DFT results

PbCdSn$_{2}$Se$_{2}$S$_{2}$ (No. 12) | r2SCAN | electron effective mass 0.22 m_e